Computed values

We ran HSEsol on the Al2InAs3(010) surface in No. 44 (slab thickness = 6.2 Å) and found that its electron affinity is 4.90 eV.
We ran r²SCAN on Ba substituting for Ag in Ag in Fm-3m (12.5% Ba) (remark: doubtful: the average over energy may be far from the value at the Fermi level itself, and can even change the other way) and found that its density of states within about 0.4 eV of the Fermi level is 0.299 states/eV per atom.
We ran PBE on BiAsFeAlO6 in R3 (remark: doubtful) and found that its hole mass (harmonic mean over directions) is 1.656 m_e.
We ran PBE on the Mn_Ti defect in Ti2CN in No. 166 (on 1 of 14 sublattice sites) and found that its density of states within about 0.4 eV of the Fermi level is 0.353 states/eV per atom, its spin polarisation near the Fermi level is -3.80 %, its net spin moment of the cell is 1.271 μB and its largest spin moment on one atom is 1.708 μB.